Simulation summary

Calculations on the reactant complex of the gas-phase ligand exchange NiCp(NO) + AlH3 → NiH(NO) + AlH2Cp (singlet) with ωB97X-D3(BJ) (remark: spin-contaminated) yield a Ni-C distance (bond that the reaction breaks) of 2.13 Å, a Ni-C Mayer bond order (bond that the reaction breaks) of 1.86, a Al-H distance (bond that the reaction breaks) of 1.59 Å, a Al-H Mayer bond order (bond that the reaction breaks) of 0.94, a Ni-H distance (bond that the reaction forms) of 3.22 Å and a Ni-H Mayer bond order (bond that the reaction forms) of 0.00.